Compound & Case & Method & Remark & Result \\
\hline
low-density amorphous InGaZnO4 (5.53 g/cm³) & O atom (bonded to 4 In; 2.97 Å from the defect) at an O vacancy holding two H (charge +2; as one H on metal and a hydroxyl; the missing O was bonded to 2 In and 2 Zn; nearest metals In at 1.9 Å, In at 2.1 Å, Zn at 2.4 Å, Zn at 3.1 Å and Ga at 3.6 Å) & HSE06 on r2SCAN geometries & such values missed their lab check; a learned potential made the glass & NQCC C_Q for ¹⁷O 2.17 MHz \\
amorphous 10:1:1 indium-gallium-zinc oxide & O atom (bonded to 3 In and 1 Zn; 3.66 Å from the defect) at interstitial H (charge +1; as a hydroxyl; nearest metals In at 2.6 Å, In at 2.6 Å, Ga at 2.7 Å, In at 3.1 Å and Zn at 3.2 Å) & LAK on r2SCAN geometries & such values missed their lab check; a learned potential made the glass; the sign means little, as η is near 1 & NQCC C_Q for ¹⁷O -1.74 MHz \\
amorphous 2:1:1 indium-gallium-zinc oxide & O atom (bonded to 2 In, 1 Ga and 1 Zn; 3.84 Å from the defect) at interstitial H (charge -1; as H on metal; nearest metals In at 1.8 Å, Ga at 2.6 Å, Zn at 2.7 Å, Zn at 2.7 Å and In at 2.7 Å) & HSE06 on r2SCAN geometries & such values missed their lab check; a learned potential made the glass; usually not the lowest form at this charge; includes a lasting rearrangement of the glass & NQCC C_Q for ¹⁷O -2.24 MHz \\
amorphous 5:1:6 indium-gallium-zinc oxide & O atom (bonded to 4 In; 1.71 Å from the defect) at an O vacancy holding one H (charge -1; as H on metal; the missing O was bonded to 4 In; nearest metals In at 1.7 Å, In at 2.2 Å, In at 2.3 Å, In at 2.6 Å and In at 3.7 Å) & HSE06 on r2SCAN geometries & such values missed their lab check; a learned potential made the glass; it may ionize in a larger cell; metals trap two of the electrons, and in HSE06 such forms are almost never as stable as charge +1; the sign means little, as η is near 1 & NQCC C_Q for ¹⁷O -2.29 MHz \\
amorphous 1:3:2 indium-gallium-zinc oxide & O atom (neighbours Ga at 1.85 Å (which has 4 O), Ga at 1.85 Å (4 O), Zn at 1.89 Å (3 O); 2.84 Å from the defect) at an O vacancy (charge 0; the missing O was bonded to 2 Ga and 1 Zn; nearest metals Ga at 1.5 Å, Ga at 1.8 Å, Zn at 2.7 Å, Ga at 3.4 Å and Zn at 3.5 Å) & r2SCAN & such values missed their lab check; a learned potential made the glass & NQCC C_Q for ¹⁷O 5.56 MHz; quadrupolar asymmetry parameter ηQ 0.22 \\
amorphous 3:1:2 indium-gallium-zinc oxide & O atom (bonded to 2 Ga and 1 Zn; 3.15 Å from the defect) at an O vacancy (charge +2; the missing O was bonded to 2 In and 2 Zn; nearest metals Zn at 2.1 Å, In at 2.4 Å, In at 2.5 Å, Zn at 2.5 Å and In at 3.2 Å) & r2SCAN & such values missed their lab check; a learned potential made the glass & NQCC C_Q for ¹⁷O 4.15 MHz; quadrupolar asymmetry parameter ηQ 0.30 \\
a-InZnO (In:Zn = 2:1) & O atom (bonded to 3 In and 1 Zn; 3.33 Å from the defect) at an O vacancy holding one H (charge -1; as H on metal; the missing O was bonded to 3 In and 1 Zn; nearest metals Zn at 1.8 Å, In at 1.8 Å, In at 2.2 Å, Zn at 2.9 Å and In at 3.2 Å) & LAK on r2SCAN geometries & such values missed their lab check; a learned potential made the glass; it may ionize in a larger cell; metals trap two of the electrons, and in HSE06 such forms are almost never as stable as charge +1 & NQCC C_Q for ¹⁷O 2.24 MHz \\
amorphous 1:1:2 indium-gallium-zinc oxide & O atom (bonded to 1 Ga and 2 Zn; to 1 Ga and 3 Zn without the defect; 1.61 Å from the defect) at interstitial H (charge +1; as a hydroxyl; nearest metals Zn at 2.2 Å, Zn at 2.4 Å, Zn at 2.5 Å, Ga at 2.5 Å and In at 2.7 Å) & HSE06 on r2SCAN geometries & such values missed their lab check; a learned potential made the glass & NQCC C_Q for ¹⁷O 4.30 MHz \\
amorphous 5:1:3 indium-gallium-zinc oxide & O atom (bonded to 2 In and 3 Zn; 2.93 Å from the defect) at an O vacancy holding two H (charge +2; as one H on metal and a hydroxyl; the missing O was bonded to 3 In and 1 Zn; nearest metals In at 2.0 Å, In at 2.5 Å, In at 2.6 Å, Zn at 2.6 Å and In at 3.6 Å) & HSE06 on r2SCAN geometries & such values missed their lab check; a learned potential made the glass & NQCC C_Q for ¹⁷O -1.36 MHz \\
amorphous In-Zn oxide (In:Zn = 1:1) & O atom (bonded to 2 In and 1 Zn at 1.93 to 2.11 Å), defect-free, quenched sample 3 & HSE06 on r2SCAN geometries & such values missed their lab check; a learned potential made the glass & NQCC C_Q for ¹⁷O 4.54 MHz \\
amorphous In-Ga-Zn oxide (In:Ga:Zn = 3:1:1) & O atom (bonded to 3 In and 1 Zn at 1.97 to 2.51 Å), defect-free, quenched sample 1 & HSE06 on r2SCAN geometries & such values missed their lab check; a learned potential made the glass; the sign means little, as η is near 1 & NQCC C_Q for ¹⁷O 2.63 MHz \\
amorphous In-Ga-Zn oxide (In:Ga:Zn = 4:1:1) & O atom (bonded to 3 In and 1 Zn; to 3 In without the defect; 2.84 Å from the defect) at an O vacancy holding one H (charge -1; as H on metal; the missing O was bonded to 3 In and 1 Ga; nearest metals In at 1.6 Å, In at 1.7 Å, In at 2.5 Å, In at 3.3 Å and In at 3.4 Å) & r2SCAN & such values missed their lab check; a learned potential made the glass; it may ionize in a larger cell; metals trap two of the electrons, and in HSE06 such forms are almost never as stable as charge +1 & NQCC C_Q for ¹⁷O -1.96 MHz; quadrupolar asymmetry parameter ηQ 0.49 \\
a-GaZnO (Ga:Zn = 1:2) & O atom (neighbours Ga at 1.95 Å (which has 4 O), Ga at 1.95 Å (4 O), Ga at 1.97 Å (3 O), Zn at 2.20 Å (4 O); 2.59 Å from the defect) at an O vacancy (charge 0; the missing O was bonded to 2 Ga and 2 Zn; nearest metals Ga at 1.6 Å, Ga at 1.7 Å, Zn at 2.6 Å, Zn at 2.8 Å and Zn at 3.3 Å) & HSE06 on r2SCAN geometries & such values missed their lab check; a learned potential made the glass; includes a lasting rearrangement of the glass & NQCC C_Q for ¹⁷O 2.72 MHz; quadrupolar asymmetry parameter ηQ 0.23 \\
amorphous 1:1:4 indium-gallium-zinc oxide & O atom (bonded to 1 In and 3 Zn; 3.63 Å from the defect) at an O vacancy holding one H (charge +1; as H on metal; the missing O was bonded to 1 Ga and 3 Zn; nearest metals Ga at 1.7 Å, Zn at 1.9 Å, Zn at 2.5 Å, Zn at 2.6 Å and Zn at 3.2 Å) & LAK on r2SCAN geometries & such values missed their lab check; a learned potential made the glass; includes a lasting rearrangement of the glass & NQCC C_Q for ¹⁷O -2.24 MHz \\